- Ti2FeCo (P4/mmm, no. 123), on the lattice of Ti2FeIr: r²SCAN+SOC (remark: doubtful) electronic density of states near the Fermi level (within about 0.2 eV) 0.474 states/eV per atom, highest spin magnetic moment among all atomic sites 1.521 μB, maximum absolute m_orb over all atomic sites 0.044 μB
- Be2Sn2P3Bi (C2, no. 5): GGA-PBEsol electronic density of states near the Fermi level (within about 0.2 eV) 0.018 states/eV per atom, shear modulus (VRH average) 41.64 GPa, polycrystalline Young's modulus (Hill) 103.7 GPa, Poisson's ratio (Hill) 0.245, polycrystalline longitudinal elastic wave velocity v_l 4.814 km/s, transverse wave speed c_T in a polycrystalline solid 2.798 km/s
- Ta2Nb9 (C2/m, no. 12), +4.5% uniaxial strain along [001], other dimensions held: r²SCAN electronic density of states near the Fermi level (within about 0.4 eV) 1.428 states/eV per atom, energy difference ΔE with respect to the unstrained lattice 22.80 meV per atom, stress along the uniaxial loading direction (positive for tension) 8.790 GPa
- ZrInAl2 (P4/mmm, no. 123): r²SCAN mass per unit volume 5.759 g cm⁻³, mean nearest-neighbour distance 2.967 Å, cell parameter a 4.261 Å, lattice parameter c 4.130 Å, In-site bond length averaged over the 12 nearest neighbours 2.982 Å
- TlTaF6 (R-3, no. 148): LDA (remark: doubtful) directional harmonic mean hole mass ⟨1/m_h*⟩⁻¹ 1.105 mₑ
- iron distannide (FeSn2) (I4/mcm, no. 140), +3% shear strain between [100] and [001]: r²SCAN electronic density of states near the Fermi level (within about 0.2 eV) 0.431 states/eV per atom, spin polarisation in the vicinity of the Fermi level -4.87 %, highest spin magnetic moment among all atomic sites 2.134 μB; vs measured: unstrained FeSn2 (tetragonal, I4/mcm): ordered moment = 1.6 μB (for Fe, neutron diffraction)
- BaH4O2Br2 (C2/m, no. 12), on the lattice of SrH4O2Br2: HSE06+BSE electron–hole binding energy of the lowest direct excitonic state 1.320 eV, photon energy of the first optically allowed exciton resonance 4.980 eV, refractive index at 589 nm including excitonic effects 1.760; vs measured: unstrained BaH4O2Br2 (monoclinic, C2/c): refractive index = 1.7266 (anisotropic crystal)
- CaGaSn (P63/mmc): optB88-vdW electronic density of states near the Fermi level (within about 0.4 eV) 0.180 states/eV per atom
- Zr3S4Te2 (C2/m, no. 12): rVV10 (remark: without LO-TO splitting) maximum zone-center phonon frequency (no LO-TO splitting) 310 cm-1
- aluminum selenide (Al2Se3) (Pna2_1, no. 33), at 1.5 GPa: GW (G0W0@r²SCAN) calculated energy gap 1.97 eV; vs measured: Al2Se3 (defect wurtzite, P63mc) at ambient pressure: band gap = 3.1 eV (300 K)
- W3SeS (Cmcm, no. 63): LDA calculated energy gap 0.00 eV
- LaNiCuSi2 (P4/nmm, no. 129), +1% biaxial strain in the (001) plane: r²SCAN V/N 16.7 A^3/atom
- SrCd4Ge3 (P4/mmm): GGA-PBEsol electronic density of states near the Fermi level (within about 0.2 eV) 0.236 states/eV per atom, shear modulus (VRH average) 17.21 GPa, polycrystalline Young's modulus (Hill) 46.75 GPa, elastic stiffness constant C11 67.80 GPa, elastic stiffness constant C12 47.44 GPa, elastic stiffness constant C13 47.62 GPa
- Zr2CoNiSi2 (C2/m, no. 12): HSE12s electronic density of states near the Fermi level (within about 0.2 eV) 0.364 states/eV per atom
- Hf3TaNi4 (P4/mmm, no. 123): MACE-MPA-0 (machine-learned potential) elastic stiffness constant C44 40.01 GPa, Poisson's ratio (Hill) 0.379, polycrystalline longitudinal elastic wave velocity v_l 3.894 km/s, transverse wave speed c_T in a polycrystalline solid 1.721 km/s, elastic Debye temperature θ_D 230.6 K
- ordered Ba0.5Sr0.5AuSH (P4mm, no. 99): GGA-PBEsol conduction-band effective mass 0.20 mₑ